Calculated properties

Calculations on a (10-10) slab of NbV2 (#194) (13.1 Å thick) with HSE12s yield a computed Eg of 0.00 eV.